| Crystal | Space group | Case | Method | Remark | Result |
|---|---|---|---|---|---|
| monoclinic LaYO2(O2) | P2_1/m | (11-1) slab | DFT-r2SCAN | - | semilocal ionisation energy 5.67 eV; semilocal electron affinity 1.66 eV |
| orthorhombic Mg2Ir2Zn | Immm | - | DFT-r2SCAN | the magnetic order is undecided | largest atomic moment 0.24 μB; magnetisation 0.00 T; size of the spin polarisation at Fermi level 0.00 %; lead of parallel spins over the best other order -3 meV per magnetic atom |